Computed values

r2SCAN+D3(BJ)-ATM run on Cd2Si2P3Sb [C2] finished: average electron effective mass = 0.23 m0
HISS run on Co1 Cu2 [#164] finished: volume = 12.4 Å3/atom
PBEsol run on Ag3 C3 N3 S2 Te1 [#8] (remark: doubtful: it relaxed to a cell whose proportions differ from the given one's by over 8%) finished: directional harmonic mean hole mass ⟨1/mh*⟩⁻¹ = 0.576 m0, shear modulus (VRH average) = 7.20 GPa, isotropic Young's modulus in the Voigt–Reuss–Hill (VRH) scheme = 19.98 GPa, maximum zone-centre vibrational frequency of the computational cell = 2160 1/cm, energy of mixing ΔE_mix (reference states: AgCNS and AgCNTe, both in space group R3m) = 3.467 meV atom⁻¹, polycrystalline Poisson's ratio ν (Hill average) = 0.387
PBEsol run on ordered Cs0.5Rb0.5LiS [#99] finished: n∞ (orientational average) = 2.031, extraordinary minus ordinary refractive index = -0.048
PET-MAD-S 1.6 (machine-learned potential) run on CuBiOTe [P4/nmm], +0.75% uniaxial strain along [100] (remark: without LO-TO splitting) finished: highest optical phonon frequency at Γ = 380 1/cm
MS-PBEl run on C1 Ge3 Si2 Sn2 [#38] (remark: doubtful: it includes the strain energy of another functional's geometry) finished: E_f = 0.40 eV/atom
r²SCAN run on In1 La3 Tl1 [#44] finished: ρ = 7.468 g/cm^3, mean nearest-neighbour distance = 3.172 Å, average distance between In and its 9 nearest neighbours = 3.375 Å, average distance between Tl and its 9 nearest neighbours = 3.379 Å
EAM (force field) run on Ag1 Pt4 [#12] finished: volume = 15.2 Å3/atom